Computed values

r²SCAN+rVV10 predicts that ZnO-Ga₂O₃-SnO₂-WO₃ glass (17.6 mol% Ga₂O₃, 16.5 mol% SnO₂ and 16.5 mol% WO₃, balance ZnO) (remark: a learned potential made the glass) has a density of 5.97 g/cm³.

r²SCAN+rVV10 predicts that amorphous Ta64Zr22Si14 oxide (remark: a learned potential made the glass) has a density of 6.383 g/cm³, a Young's modulus of 91.580 GPa, a mean coordination of the cations of 5.500, a mean bond length of 1.955 Å and a formation energy of -3.128 eV/atom.

DFT (r2SCAN) gives C on O's site in amorphous ZnSnO3 (mean over sites, Fermi level at the valence band's top, against graphite and O2 molecules) (remark: the same calculation in HSE06 failed its lab check; a learned potential made the glass; only 3 of 6 sites gave a value) a formation energy (charge +1) of 4.19 eV.

DFT (r2SCAN) predicts that amorphous Si65La26Ta9 oxide (remark: a learned potential made the glass) has a formation energy of -3.129 eV/atom.